Calculated properties

With r2SCAN meta-GGA, we obtain for a •Si≡C3 center with Cl added close to the interface of Al2O3 with (0001)-oriented 4H-SiC (0.9 Å into the 4H-SiC from its (0001) silicon-face interface with Al2O3 (interface 1)) (remark: one site in one model; shallow levels aren't counted; a lower structure may be missing) a lowest-energy charge state throughout the 4H-SiC gap of 0.00 e. With HISS, we obtain for P at the Si site near the interface of nitrided SiO2 over 4H-SiC(11-20) (interface 1, depth 2.2 Å on the 4H-SiC side) (remark: one site in one model; shallow levels aren't counted) a lowest-energy charge state throughout the 4H-SiC gap of 1 e.